Simulation summary

At the r2SCAN+U level, orthorhombic BeCoSi2O6 in #72 shows a volume per atom of 12.3 Å3/atom.
At the r2SCAN+rVV10 level, BaAgInSe3 in P21/m shows a volume per atom of 26.6 Å3/atom.